First-principles data

With HSE06, we obtain for the Fe-Co-Pt-Ni compound Fe₂CoPtNi₂ [P4mm] (-2.4% biaxial strain parallel to (110)) (remark: doubtful: it relaxed to a cell whose proportions differ from the given one's by over 8%) a density of states within about 0.2 eV of the Fermi level of 0.307 states/eV per atom, a spin polarisation near the Fermi level of -30.40 %, a largest spin moment on one atom of 3.441 μB and a mean in-plane stress, positive in tension of -2.604 GPa. Calculations on barium magnesium silicide (BaMg₂Si₂) [I4/mmm] with r2SCAN yield a density of states within about 0.2 eV of the Fermi level of 0.167 states/eV per atom, a Drude plasma energy (in the basal plane) of 2.086 eV, a resistivity times mean free path, ρλ (mean over directions) of 66.26 10⁻¹⁶ Ω m² and a resistivity times mean free path, ρλ (in the basal plane) of 60.70 10⁻¹⁶ Ω m². With HSEsol, we obtain for the Nb-Pt compound NbPt [P4/nmm] a density of states within about 0.2 eV of the Fermi level of 0.469 states/eV per atom, a mean Fermi velocity of 6.169 10⁵ m/s, a shear modulus (Hill average) of 62.73 GPa, a Young's modulus (Hill average) of 173.6 GPa, an elastic constant C11 of 370.9 GPa and an elastic constant C12 of 164.1 GPa. Calculations on the W-Mo compound W₅Mo [P3̄m1] (same cell size and shape as Ta₅Mo) with r2SCAN yield a density of states within about 0.2 eV of the Fermi level of 0.467 states/eV per atom, a Drude plasma energy (mean over directions) of 6.661 eV, a Drude plasma energy (in the basal plane) of 6.637 eV, a Drude plasma energy (along c) of 6.708 eV, a resistivity times mean free path, ρλ (mean over directions) of 9.863 10⁻¹⁶ Ω m² and a resistivity times mean free path, ρλ (in the basal plane) of 9.964 10⁻¹⁶ Ω m². With PBEsol, we obtain for the Sr-Ni-Cu compound SrNi₂Cu₃ [P6/mmm] (remark: doubtful) a density of states within about 0.2 eV of the Fermi level of 0.535 states/eV per atom. With PBEsol, we obtain for the Ba-Ca-La-Au compound BaCa₂LaAu [P4/mmm] a density of states within about 0.2 eV of the Fermi level of 1.096 states/eV per atom, a shear modulus (Hill average) of 14.03 GPa, a Young's modulus (Hill average) of 36.11 GPa, an elastic constant C11 of 51.64 GPa, an elastic constant C12 of 11.51 GPa and an elastic constant C13 of 15.48 GPa. Calculations on ZrPt2Ge3 [Pm] with PBEsol yield a density of states within about 0.2 eV of the Fermi level of 0.541 states/eV per atom, a shear modulus (Hill average) of 20.63 GPa, a Young's modulus (Hill average) of 58.30 GPa, a Drude plasma energy (mean over directions) of 3.205 eV, a resistivity times mean free path, ρλ (mean over directions) of 19.68 10⁻¹⁶ Ω m² and a Poisson's ratio (Hill average) of 0.413. With rVV10, we obtain for the Zr-Co-Al compound ZrCo₃Al₂ [P4/mmm] a density of states within about 0.2 eV of the Fermi level of 0.584 states/eV per atom. Calculations on RuB (ruthenium monoboride) [P6̄m2] (+2% biaxial strain parallel to (101̄0)) with PBEsol yield a density of states within about 0.2 eV of the Fermi level of 0.276 states/eV per atom, a mean Fermi velocity of 6.566 10⁵ m/s, an energy relative to the unstrained cell of 16.98 meV/atom and a mean in-plane stress, positive in tension of 13.22 GPa. With r2SCAN, we obtain for the La-Rh compound La₂Rh [R3̄m] (-2.4% biaxial strain parallel to (0001)) a density of states within about 0.2 eV of the Fermi level of 0.996 states/eV per atom, a mean Fermi velocity of 3.643 10⁵ m/s, an energy relative to the unstrained cell of 5.542 meV/atom and a mean in-plane stress, positive in tension of -1.321 GPa. With r2SCAN, we obtain for the Sc-W compound ScW₅ [Cmmm] a density of states within about 0.2 eV of the Fermi level of 0.623 states/eV per atom. Calculations on yttrium ruthenium copper carbide (YRu₂Cu₂C) [P4/mmm] (same cell size and shape as YRu₂Zn₂C) with optPBE-vdW yield a density of states within about 0.2 eV of the Fermi level of 0.826 states/eV per atom.